{"compound": "zinc-blende AlAs", "space_group": "F-43m", "system": "interstitial Au", "method": "HSE06", "d_min(Au–Al), q = +1 [Å]": 2.50, "d_min(Au–Al), q = 0 [Å]": 2.48, "d_min(Au–Al), q = -1 [Å]": 2.48}